DFT results

r²SCAN predicts that intermetallic YCu₂Zn₃ (P6/mmm, no. 191) has a width of the hyperbolic region of 0.00 eV and a mean ε2 over 800–2500 nm (interband only, no Drude term) of 36.
r²SCAN predicts that Nb8Zn (I4/mmm) has a width of the hyperbolic region of 0.00 eV and a mean ε2 over 800–2500 nm (interband only, no Drude term) of 64.
r2SCAN+rVV10 gives the strontium rhodium germanide Sr₂RhGe (R3m, no. 160) a width of the hyperbolic region of 0.42 eV and a mean ε2 over 800–2500 nm (interband only, no Drude term) of 16.
r²SCAN predicts that Y2AgAl (Pmma) has a width of the hyperbolic region of 0.00 eV and a mean ε2 over 800–2500 nm (interband only, no Drude term) of 28.
r²SCAN gives intermetallic Rh₃Zn₃Ga (Cmmm, no. 65) a width of the hyperbolic region of 0.00 eV and a mean ε2 over 800–2500 nm (interband only, no Drude term) of 18.
r²SCAN predicts that the calcium indium germanide Ca₄InGe (C2/c, no. 15) has a width of the hyperbolic region of 0.10 eV and a mean ε2 over 800–2500 nm (interband only, no Drude term) of 30.
r²SCAN gives intermetallic ScAu₄In (C2/m, no. 12) a width of the hyperbolic region of 0.00 eV and a mean ε2 over 800–2500 nm (interband only, no Drude term) of 32.
r²SCAN gives Sc4AsSe2S (P2/m) a width of the hyperbolic region of 0.00 eV and a mean ε2 over 800–2500 nm (interband only, no Drude term) of 12.